DFT results

- (OH + H)/Si(100)-(2×1) (one pair per dimer, all OH on one side of the row), Mo atom (in C12H31MoN4; bonded to 4 N, and to O of the surface) of reacted Mo(NtBu)2(NMe2)2 (turned into C12H31MoN4 (with H from the slab, on O)), coverage = 0.42/nm2: r²SCAN ΔSCF on r²SCAN+rVV10 geometries (remark: not checked against measurements; the surface is metastable, as it has a lower form; other products may be lower; less sure, as electrons probably drifted into a level that the hole pulls down; less sure for a transition metal in a compound) core-level Mo 3d5/2 binding-energy shift (relative to Mo bonded to 4 N in gaseous Mo(NtBu)2(NMe2)2) -0.15 eV, final-state (screening) part of the Mo 3d5/2 shift (relative to Mo bonded to 4 N in gaseous Mo(NtBu)2(NMe2)2) -1.13 eV